Crystal; Space group; System; Functional; Remark; Result; measured
TiPtNiAl intermetallic; F-43m; -; GGA-PBEsol; -; volume per atom 14 Å^3/atom; -
InGa4As5 (indium gallium arsenide); I-4; in the InGa4P5 lattice; HISS+SOC; -; calculated smallest valence-to-conduction band gap at the same k-point 2.300 eV; Ga0.8In0.2As (alloy, F-43m): band gap 1.13 eV (film, 300 K, direct, epitaxial single crystal on (100) GaAs, n = 1e17 to 1e18 cm-3, electroreflectance)
3R-YCuO2; -; biaxial ε_∥ = +1%, (11-20) plane; GGA-PBEsol; -; "elastic strain energy 2.441 meV/atom; average in-plane stress (σ_xx + σ_yy)/2 (tensile > 0) 2.580 GPa"; -
BeCu2SiS4; I-42m; +2% biaxial strain in the (100) plane; r2SCAN+D4; -; static dielectric constant ε_0 9; -
Zn2CdGe3As6; C2; -; SCAN; doubtful: it includes the strain energy of another functional's geometry; excess enthalpy over a mechanical mixture of P-4m2 ZnGeAs2 and P-4m2 CdGeAs2 6.169 meV/atom; -
MgCd2S2Te; P3m1; -; PET-OMAD-S (machine-learned potential); without LO-TO splitting; maximum zone-center phonon frequency (no LO-TO splitting) 297 cm⁻¹; -
Ca2AuBi; Fm-3m; -; r²SCAN; -; "lattice parameter a 7.585 Å; ρ 7.400 g/cm³; nearest-neighbor distance averaged over all atoms 3.284 Å"; -
In3Cr2NiO6 (indium chromium nickel oxide); C2/m; -; GGA-PBEsol; not the ground state; "near-Fermi-level density of states (DOS, window half-width ≈ 0.4 eV) 0.478 states/eV per atom; spin polarization near the Fermi level 84.08 %; Voigt–Reuss–Hill shear modulus 59.80 GPa; VRH-averaged elastic modulus E 158.1 GPa; maximum zone-centre vibrational frequency of the computational cell 558.7 cm⁻¹; maximum spin magnetic moment on a single atom 2.306 μ_B"; -